Computed values

| Crystal | Symmetry | Case | Method | Remark | Result |
|---|---|---|---|---|---|
| Sr2Ag3Sn4Ge | No. 115 | recoil-free γ-ray resonance absorption by tin-119 | r²SCAN | - | mean isomer shift δ with respect to CaSnO3 or SnO2 2.09 mm/s |
| K2CaCuCl5 | No. 36 | - | r2SCAN+rVV10 shifted to the HSE06 gap | - | refractive index in the long-wavelength limit 1.68; high-frequency relative permittivity 2.83; RI at 589 nm 1.71; birefringence in the long-wavelength limit 0.032; birefringence at a wavelength of 589 nm 0.038; Abbe number V_d 42 |
| Tb3Os | No. 62 | - | r²SCAN | - | N(E_F) including spin-orbit coupling 0.63 per eV per atom |
| Sr2Pd2Bi | No. 15 | - | r2SCAN+rVV10 | - | unscreened free-carrier plasma energy ħω_p 2.08 eV; lowest of the three principal unscreened plasma energies 1.70 eV; first (lowest) plasmon energy 10.89 eV; opaque-surface solar absorptance α_sol 52 %; luminous transmittance T_lum for a 10 nm thin film 36 %; width of the hyperbolic frequency range 0.00 eV |
| LiCa2Pt4Ge3 | No. 115 | - | r²SCAN | - | interband ε_2 at 3 eV 8.5; interband ε_2 at 5 eV 6.3 |
| Zn17In2 | R-3m | - | r²SCAN | - | principal component of the electric field gradient at the indium site -3.16 ×10²¹ V/m²; In quadrupolar asymmetry parameter η_Q 0.00; size of the In NMR quadrupolar coupling C_Q 58.9 MHz; highest In NQR frequency 9.82 MHz |
| K5O2Cl2 | No. 12 | - | HSE | - | highest O on-site moment magnitude within atom-centered spheres 0.50 μB |
| CaRh3Si2 | No. 191 | - | r²SCAN | - | calculated band gap E_g 0.00 eV |
| FeCo4Ga | No. 12 | - | r²SCAN | - | mean Bader atomic volume of iron 10.8 Å³; mean Bader atomic volume of cobalt 11.5 Å³; mean Bader atomic volume of gallium 12.1 Å³ |
| La3NiGa3Ge2 | P-62m | - | r²SCAN | - | average net Bader charge per La atom 1.38 e; average net Bader charge per Ni atom -0.68 e; average net Bader charge per Ga atom -0.29 e; average net Bader charge per Ge atom -1.28 e |
| SrRhPuO6 | P-31c | - | HSE | - | calculated band gap E_g 1.81 eV |
| Nb2WPd | No. 65 | - | r²SCAN | - | average net Bader charge per Nb atom 0.62 e; average net Bader charge per W atom -0.45 e; average net Bader charge per Pd atom -0.79 e |
| La8Cu2Zn | No. 12 | - | r²SCAN | - | mean Bader atomic volume of lanthanum 30.2 Å³; mean Bader atomic volume of copper 28.9 Å³; mean Bader atomic volume of zinc 32.4 Å³ |
| Mg6RhIr2 | P-3m1 | - | r²SCAN | - | N_4d(E_F) of Rh in states/(eV·Rh atom) 0.29; N_5d(E_F) of Ir in states/(eV·Ir atom) 0.37 |
| Co5Pd | No. 65 | - | r²SCAN | - | interband ε_2 at 0.5 eV 69; interband ε_2 at 0.75 eV 43; interband ε_2 at 1 eV 37; interband ε_2 at 1.25 eV 29; interband ε_2 at 1.5 eV 23; interband ε_2 at 2 eV 22 |
| Li4Fe3Cr3Nb2O16 | No. 8 | - | r2SCAN+U | - | opposite-spin valence band edge below the VBM 0.43 eV; CBM offset between the two spin channels 0.38 eV |
| Gd3ScO6 | No. 36 | - | r²SCAN | - | volume 14.1 Å³ per atom |
| Li2CuCo2O6 | C2/m | - | r2SCAN+U | - | ΔE to next VB (same spin) 0.07 eV |
| Sr3Pb3Cu3O8Cl | No. 6 | - | r2SCAN+U+rVV10 | - | Fermi-level density of states 0.057 per eV per atom |
| PbNi(SeO3)2 | No. 36 | - | r2SCAN+U shifted to the HSE06 gap | - | real part of the refractive index for E ∥ a at 589 nm 2.10; refractive index n along [010] at λ = 589 nm 2.09; refractive index n_c at 589 nm 1.98 |
| Na3BiMg2O6 | No. 12 | - | r²SCAN | - | E_f -2.02 eV atom⁻¹ |
| Ni3PoO6 | No. 146 | - | r2SCAN+U | - | opposite-spin valence band edge below the VBM 0.16 eV; CBM offset between the two spin channels 0.07 eV |
| Fe3Co | No. 12 | - | r²SCAN | metallic, and in good metals electrons carry most of the heat | Pugh ratio (K/G) 1.96; v_l 6.34 km s⁻¹; sound velocity v_T (shear mode) 3.49 km s⁻¹; v_m 3.89 km s⁻¹; Debye temperature T_D 514 K; minimum lattice thermal conductivity κ_min 1.5 W/mK |
| Y2FeGa8 | No. 123 | - | r²SCAN | - | calculated band gap E_g 0.00 eV |